| crystal | symmetry | theory | bulk modulus B0 [GPa] | experiment |
|---|---|---|---|---|
| Nb₅PdAu₄ | P4/mmm | DFT-r2SCAN | 194 | - |
| YRu₂SiP | I4mm | DFT-r2SCAN | 172 | - |
| Pd8ZnAs2 | Cm | DFT-r2SCAN | 159 | - |
| AuAlTe₂ | Cc | r2SCAN+rVV10 | 20 | - |
| Ag₇IrF₁₂ | P-1 | DFT-r2SCAN | 45 | - |
| holmium stannate (Ho₂Sn₂O₇) | Fd-3m | DFT-r2SCAN | 191 | - |
| Y3Ni4Cu2 | C2/m | DFT-r2SCAN | 107 | - |
| ZrPd5 | Cmmm | DFT-r2SCAN | 180 | - |
| Cr2Rh3Pt3 | Pmmm | DFT-r2SCAN | 232 | - |
| MnFeNiSn | F-43m | DFT-r2SCAN | 144 | - |
| UOBr₄ | I4/m | r2SCAN+rVV10 | 21 | - |
| cobalt orthogermanate (Co₂GeO₄) | R-3m | r2SCAN+U | 196 | Co2GeO4 (Fd-3m): bulk modulus 192 GPa |
| Zr3AuC | Cmcm | DFT-r2SCAN | 149 | - |
| TiTaMnCo | P4mm | DFT-r2SCAN | 204 | - |
| Zr₃Ni₂AuZn₃ | P-62m | DFT-r2SCAN | 142 | - |
| Sr4Mg3 | I4/mmm | DFT-r2SCAN | 18 | - |